DFT results

PdPtNi8 [P4/m] by DFT (LDA) (remark: doubtful: it includes the strain energy of another functional's geometry) => mixing enthalpy with respect to I4/m PtNi4 and I4/m PdNi4 0.412 meV per atom